SnTiS4 (space group P-3m1), Br substituting for S (BrS) (next to 3 Ti), under -1.2% of biaxial strain in the (0001) plane, 1 in 16 | r2SCANh (remark: doubtful) | total magnetic moment per cell: 0.500 μB | maximum site-projected spin moment: 0.125 μB
HfSSe, neutral Se vacancy in a sheet, 36-atom cell | LDA (remark: doubtful) | total magnetic moment per cell: 0.000 μB
ordered Sn0.75Ge0.25O2 (space group Pmmm), neutral Sn vacancy (VSn) (site 3 of 3), 24-atom cell | LDA | total magnetic moment per cell: 3.955 μB | maximum site-projected spin moment: 0.315 μB
3C-GaP, neutral Ga-on-P antisite defect (GaP), 32-atom cell | PBE+D3(BJ) (remark: doubtful: the moment doesn't fit the electron count, so bands are partly filled on this k-mesh) | total magnetic moment per cell: 0.889 μB | maximum site-projected spin moment: 0.217 μB